Calculated properties

* OOH(ads) on C2H5-precovered Ru(0001) with a C2H5 areal density of 5.9 × 10^14 cm⁻², slab area 1.02 × 10⁻¹⁴ cm² per cell: rev-vdW-DF2 (remark: an adsorbed state may be short-lived) minimum adsorbate–surface O–Ru distance 1.96 Å, O–O bond length in the adsorbate 1.52 Å, d(O–H) in the adsorbate 0.98 Å